Fe5Pt2PdNi2 intermetallic (P4/mmm), biaxial ε∥ = +2.4%, (100) plane by r2SCAN -> computed band gap 0.00 eV
Nb2MoWS6Se2 (P1), biaxial ε∥ = -1%, (001) plane by GFN1-xTB (tight binding) -> computed band gap 0.00 eV
SrSbO3 (C2/m), lattice parameters set to SrBiO3 values by LDA -> computed band gap 0.79 eV
In2GaBNP3 (P1) by MGGAC -> computed band gap 0.66 eV
Ni2Ag4Cu3Sn3 intermetallic (P3m1) by LDA -> computed band gap 0.00 eV
CaMnAsH (P4/nmm) by r2SCAN -> computed band gap 0.00 eV
SrCa3V2O8 (Amm2) by HSE06 -> computed band gap 0.00 eV
Ta2HfSiC4 (P3m1) by HSE06 -> computed band gap 0.00 eV
Al2B2P3Sb (P3m1), lattice parameters set to Al2B2P3As values by HISS+SOC -> computed band gap 0.00 eV
HfNb3In2 intermetallic (P1), biaxial ε∥ = -3%, (001) plane by HSE12+SOC -> computed band gap 0.00 eV
NbW2MoS8 (P3m1) by r2SCAN -> computed band gap 0.00 eV
C16H22Br6F2P2Sn (P-1) by DD-PBE0 -> computed band gap 3.73 eV
Nb2MoPt intermetallic (P4/mmm) by LDA -> computed band gap 0.00 eV
RbFeO6I (P312) by BLYP -> computed band gap 0.24 eV
strontium iron iridium germanide Sr2FeIr4Ge3 (P-4m2), lattice parameters set to Ca2FeIr4Ge3 values by PBEsol+DMFT -> computed band gap 0.00 eV
Ir2Co3PtAl2 intermetallic (Pmmm), +1% biaxial strain parallel to (001), zero out-of-plane strain by HISS -> computed band gap 0.00 eV
Lu2GeSe (R-3m) by HSE06 -> computed band gap 0.00 eV
Sc2FeCo3 intermetallic (R-3m), biaxial ε∥ = +1.6%, (0001) plane by HSE06 -> computed band gap 0.00 eV
SrTaH7 (P21/m), at 3 GPa by PBEsol -> computed band gap 0.81 eV
molybdenum selenide MoSe2 (C2/m), lattice parameters set to MoTe2 values by mBEEF -> computed band gap 0.00 eV; vs measured: unstrained MoSe2 (2H, P63/mmc): band gap 1.1 eV (bulk, indirect)
indium gallium aluminum antimonide InGa3Al4Sb8 (R3m) by HSE06 -> computed band gap 0.91 eV
AuHgGa2 (Cmcm) by HSE06 -> computed band gap 0.00 eV
titanium oxide TiO (P-62m), biaxial ε∥ = +1.5%, (0001) plane by HSE03 -> computed band gap 0.00 eV
TaTiPtAl3 intermetallic (P63mc) by r2SCAN -> computed band gap 0.00 eV
NbPt4Se8Te2 (P3m1), at 1 GPa by r2SCAN+rVV10 -> computed band gap 0.00 eV
Ta2Nb2CN3 (Cm), -3% [100] uniaxial strain, lateral dimensions fixed by MN12-L -> computed band gap 0.00 eV
thallium strontium zinc sulfide Tl2SrZn2S4 (C2/m) by RS-DDH -> computed band gap 2.80 eV
Sr2CoAl intermetallic (R3m), lattice parameters set to Sr2PdAl values by r2SCAN -> computed band gap 0.00 eV
Ca4NiAg3 (Pmm2) by r2SCAN -> computed band gap 0.00 eV
Pt2MoTeSe5 (Cm) by HSE06 -> computed band gap 0.00 eV
MgAlNO (Pmc21) by LDA -> computed band gap 2.92 eV
barium strontium mercury germanide BaSrHgGe (F-43m) by r2SCAN (remark: doubtful: the gap is so narrow that the bands may be crossed or inverted) -> computed band gap 0.09 eV